Computed values

At the HSE06 on a learned potential's paths level, Y migration by the vacancy mechanism in Y3TaO7 in C2221 (charge: 3, path: the easiest) shows an activation barrier for hopping of 2.38 eV.

According to r2SCAN meta-GGA, Ti2Bi (001) in I4/mmm (Bi termination above Ti) has an E_surf of 0.44 J m⁻².

At the r2SCAN+rVV10 level, Ag2MgSiTe4 (101) in I-42m (a half-occupied layer of Mg termination above Te) shows a position of filled surface states above the valence band edge of 0.22 eV and a half the trace of the surface stress tensor (tensile positive) of 0.0 N/m.

According to r2SCAN+rVV10 with HSE06 band edges, a C substitutional on As in Ba2Sr3As4 in P21/c (4e (0.0, 0.11, 0.61)) has a zero-phonon line energy E_ZPL for capture of a hole by the defect with charge -1 of 0.97 eV, a relaxation energy for hole capture in charge state -1 of 0.29 eV, a mean phonon energy of the q → q + 1 hole-capture transition with q = -1 of 25 meV, a lower bound on the HR factor for hole capture at charge -1 of 11.9, a classical nonradiative hole-trapping barrier (defect charge -1 before capture) of 0.39 eV and an emission peak energy for radiative hole capture in charge state -1 of 0.68 eV.

At the r2SCAN meta-GGA level, the (001) surface of Hf2Ni3Rh3 in Pmmm (ending in NiRh over HfNi) shows a work function Φ of 4.55 eV.

At the r2SCAN meta-GGA level, Ba5In5O12 (010) in P-1 (In termination above O and, on the other side, O termination above BaO) shows a mean surface energy γ of 0.49 J m⁻² and a mean tensile surface stress averaged over in-plane directions of -0.1 N/m.

According to r2SCAN+U, Y3MoO7 (110) in C2221 (a half-occupied layer of O termination above 3 O, Y2Mo2, 3 O, 2 O and 2 O, from the bulk band edges) has an E_vac − E_CBM of 4.31 eV.

At the r2SCAN with HSE06 band edges level, a missing O atom in double perovskite Sr2CaWO6 in P21/c (Wyck. 4e, frac. coords 0.27 0.73 0.45, defect's lowest-energy growth limit) (remark: further charges may be stable) shows an E_form at the VBM (q = +2) of -5.37 eV, an E_form at the VBM (q = +1) of -1.81 eV and an E_form at the VBM (q = 0) of 2.39 eV.

According to r2SCAN meta-GGA, zinc diselenite (11-1) in C2/c (O termination above Se) has an E_surf of 0.17 J m⁻².

According to HSE06 hybrid DFT, a Sm substitutional on Cd in sphalerite-type cadmium(II) selenide (remark: 4f levels left out) has a (+1/0) level relative to the valence band maximum of 1.51 eV and a (+1/0) level's depth below the conduction band minimum of 0.01 eV.

At the r2SCAN with HSE06 band edges level, a Mg substitutional on Dy in A-type dysprosium sesquioxide (remark: further charges may be stable) shows a zero-phonon line for electron capture in charge state 0 of 4.76 eV, a relaxation energy for electron capture in charge state 0 of 1.49 eV, an average vibrational quantum for electron capture by a centre of charge 0 of 46 meV, a classical electron capture barrier ΔEb (initial charge 0) of 1.80 eV, a luminescence peak if a centre of charge 0 captures an electron radiatively of 3.28 eV and a PL band width W(300 K) for electron capture by the 0 state of 0.73 eV.

At the r2SCAN+rVV10 with HSE06 band edges level, Mg on Sc's site in BiScS3 in P21/m shows a (0/-1) level relative to the valence band maximum of 0.01 eV and a (0/-1) level's depth below the conduction band minimum of 1.80 eV.

According to r2SCAN meta-GGA, the (110) surface of Ba5Ir2O10 in C2221 (ending in half a plane of Ba4O2 over O) has an outward shift δz of outer O atoms with respect to mid-slab of -0.19 Å.

According to HSE06 hybrid DFT, Be on Ga's site next to a vacancy of Ga in zinc-blende GaAs in F-43m (remark: Be_Ga–v_Ga can rearrange into a lower defect) has a net spin moment at charge -2 of 2 μ_B, a net spin moment at charge -3 of 1 μ_B and a net spin moment at charge -4 of 0 μ_B.

According to HSE06 hybrid DFT, a complex of O in an interstitial position and an As substitutional on Si in zinc-blende SiGe in F-43m (ordered mixed crystal) (remark: As_Si–O_i(+1) can rearrange into a lower defect) has an association energy (positive = bound) for As_Si⁺¹ + O_i⁰ → (As_Si–O_i)⁺¹ of 0.09 eV.

According to r2SCAN with HSE06 band edges, a N substitutional on O in Ag2ScInO4 in P-3m1 (site 2d, (x, y, z) = (1/3, 2/3, 0.41), μi set by the compound's decomposition phases) (remark: further charges may be stable) has an E_form at the VBM (q = 0) of 5.12 eV and an E_form at the VBM (q = -1) of 5.92 eV.

At the HSE06 hybrid DFT level, a randomly mixed alloy of Mo(S0.8855Se0.1145)2 in R3m shows a calculated electronic band gap of 1.44 eV.

According to r2SCAN with HSE06 band edges, a Ge antisite on the Mg site in ilmenite-type magnesium metagermanate (growth conditions most conducive to defect formation) (remark: further charges may be stable) has an E_form at the VBM (q = +2) of -5.65 eV, an E_form at the VBM (q = +1) of -1.31 eV and an E_form at the VBM (q = 0) of 2.60 eV.

According to HSE06 hybrid DFT, AgGaSeS (101) in I212121 (Se termination above Ga, from the bulk band edges) has an ionisation energy of 6.33 eV.

At the HSE06 hybrid DFT level, Au migration by the interstitial mechanism in GaN in P63mc (wurtzite, charge +1) shows a (0 0 1) in-plane migration barrier of 1.11 eV.

At the DD-RSH-CAM level, a Cl substitutional on O in CaNb2O4 in Pbcm (Wyckoff 4d, x = 0.49, y = 0.64, z = 0.25) (remark: further charges may be stable) shows a (+1/-1) level relative to the valence band maximum of 1.08 eV and a (+1/-1) level's depth below the conduction band minimum of 1.17 eV.

According to r2SCAN meta-GGA, hole self-trapping in nordenskiöldine (CaSn(BO3)2) has a trapping energy of 0.75 eV, a level energy relative to the VBM (E − E_VBM) of 2.02 eV and a lattice deformation energy of 1.27 eV.

At the HSE06 hybrid DFT level, AgPdAuF6 (101) in P42nm (AuF termination above F, from the bulk band edges) shows an ionisation energy of 7.39 eV.

At the r2SCAN with HSE06 band edges level, interstitial H in MgScGaO4 in Imma (in the growth that favours it most) shows a ΔHf (EF = E_VBM + Eg/2) of 0.59 eV.

According to r2SCAN+rVV10 with HSE06 band edges, S on Zn's site in Hg3ZnS4 in P-43m has a zero-phonon line energy E_ZPL for capture of a hole by the defect with charge 0 of 0.64 eV and a relaxation energy for hole capture in charge state 0 of 0.41 eV.

According to HSE06 hybrid DFT, Cu10Hg3Zn2Sn5S20 (001) in C2 (Hg termination above S, Cu, S, Sn and S, from the bulk band edges) has an E_vac − E_CBM of 4.99 eV.

According to RPA+ on r2SCAN's orbitals, Cu migration by the interstitial mechanism in CdTe (zinc-blende, charge +1) (remark: this method missed its lab check) has a migration energy barrier for 3D percolation of 0.43 eV.

At the r2SCAN meta-GGA level, Li4Ce3Ge4 (011) in Immm (LiCe termination above Ge) shows a half the trace of the surface stress tensor (tensile positive) of 0.7 N/m.

At the r2SCAN+rVV10 level, a neutral S vacancy in mackinawite (FeS) in P4/nmm (S-rich) shows an energy of formation of 3.86 eV.

At the HSE06 hybrid DFT level, Be2Sn2As3P (001) in C2 (As termination above Sn, from the bulk band edges) shows an E_vac − E_CBM of 3.49 eV.

At the HSE06 hybrid DFT level, a complex of H in an interstitial position and a C substitutional on P in indium monophosphide (remark: shallow levels aren't counted) shows an only thermodynamically stable charge state of 0 e.

At the r2SCAN meta-GGA level, Zn2SnSiAs4 (001) in I-4 (a half-occupied layer of ZnSn termination above 2 As, from the bulk band edges) shows an ionisation energy of 4.52 eV.